DFT results

When the (Cl<sub>O</sub> + O<sub>i</sub>) complex in monoclinic ZrO<sub>2</sub> in P2<sub>1</sub>/c, no. 14 (charge -2, spin 1/2, on the O site with 3 Zr at a mean 2.09 Å, about C1 symmetry, nucleus: O with 3 Zr at 2.10 to 2.19 Å and 1 O at 2.37 Å, part of the defect, 3.4 Å from the atom with the most spin) is calculated with DD-PBE0 on HSE06 geometries, the isotropic ¹⁷O hyperfine coupling a is -3.23 MHz, the axial ¹⁷O hyperfine coupling b (A∥ = a + 2b) is -0.87 MHz, the quadrupole coupling eQVzz/h of ¹⁷O is -1.74 MHz and the net spin on the atom (in its Voronoi cell) is 0.009 electrons. We ran DD-PBE0 on HSE06 geometries on the W<sub>Hf</sub> defect in polar orthorhombic HfO<sub>2</sub> in Pca2<sub>1</sub>, no. 29 (charge -2, spin 1, about C1 symmetry, nucleus: O with 3 Hf at 2.02 to 2.76 Å and 1 W at 2.09 Å, 2.09 Å from the atom with the most spin) (remark: this charge is never the stable one; the electron may be partly the host's own) and found that its isotropic ¹⁷O hyperfine coupling a is 1.88 MHz, its axial ¹⁷O hyperfine coupling b (A∥ = a + 2b) is 2.56 MHz, its quadrupole coupling eQVzz/h of ¹⁷O is -2.59 MHz and its net spin on the atom (in its Voronoi cell) is 0.069 electrons. We ran HSE06 on the (Ca<sub>Al</sub> + V<sub>O</sub>) complex in α-Al<sub>2</sub>O<sub>3</sub> in R-3c, no. 167 (charge 0, spin 1/2, about C1 symmetry, nucleus: O with 4 Al at 1.91 to 1.97 Å, 4.22 Å from the atom with the most spin) and found that its isotropic ¹⁷O hyperfine coupling a is -27.2 MHz, its axial ¹⁷O hyperfine coupling b (A∥ = a + 2b) is -4.26 MHz, its quadrupole coupling eQVzz/h of ¹⁷O is 2.89 MHz, its field-gradient asymmetry η is 0.31, its net spin on the atom (in its Voronoi cell) is 0.033 electrons and its net s spin on the atom (in its PAW sphere) is 0.003 electrons. We ran r²SCAN on HSE06 geometries on the Pt<sub>Hf</sub> defect in HfZrO<sub>4</sub> in Pc, no. 7 (polar orthorhombic phase, Hf and Zr in alternate (001) planes, charge -3, spin 1/2, about C1 symmetry, nucleus: O with 1 Hf at 1.99 Å, 1 Zr at 2.07 Å and 1 Pt at 2.26 Å, 2.26 Å from the atom with the most spin) (remark: this charge is never the stable one; in a test radical the isotropic part was over 25% off the all-electron value) and found that its isotropic ¹⁷O hyperfine coupling a is -101 MHz and its axial ¹⁷O hyperfine coupling b (A∥ = a + 2b) is -22.6 MHz.